When Cu3K3P2 (R-3m) is calculated with r2SCAN meta-GGA, the ρ is 3.32 g cm⁻³, the energy above the convex hull of competing phases is -48 meV atom⁻¹ and the E_coh per atom is 3.04 eV/atom.